Calculated properties

With r²SCAN+rVV10, we obtain for K2 Mn1 Se6 U2 (C2/m, no. 12) an average Bader volume of K of 22.2 Å³, an average Bader volume of Mn of 13.3 Å³, an average Bader volume of U of 20.7 Å³ and an average Bader volume of Se of 37.4 Å³.
With r²SCAN+rVV10, we obtain for Bi2 Pd1 Sr6 (P-62m, no. 189) an average Bader volume of Sr of 24.7 Å³, an average Bader volume of Pd of 60.9 Å³ and an average Bader volume of Bi of 60.5 Å³.
With DFT-r2SCAN, we obtain for Pd1 Sc1 Se3 Sr1 (Cmcm, no. 63) an average Bader volume of Sr of 19.0 Å³, an average Bader volume of Pd of 19.5 Å³, an average Bader volume of Sc of 11.0 Å³ and an average Bader volume of Se of 29.7 Å³.
Calculations on Au6 In1 Zr2 (C2/m, no. 12) with DFT-r2SCAN yield an average Bader volume of Zr of 13.3 Å³, an average Bader volume of Au of 21.1 Å³ and an average Bader volume of In of 16.1 Å³.